According to DFT-LDA, BaMgGe in F$\bar{4}$3m has a Hill shear modulus of 10.96 GPa, an E$_{Hill}$ of 29.93 GPa, an elastic tensor component C$_{11}$ of 77.05 GPa, an elastic tensor component C$_{12}$ of 17.02 GPa, an elastic tensor component C$_{44}$ of 4.70 GPa and a ν$_{VRH}$ of 0.365.